Computed values

r²SCAN gives Sr2TlInBr5Cl (space group P1) a mean interatomic distance between chlorine and its 4 nearest neighbouring atoms of 3.107 Å.

r²SCAN predicts that Sr2TlInBrCl5 (space group P1) has a mean interatomic distance between chlorine and its 4 nearest neighbouring atoms of 3.068 Å.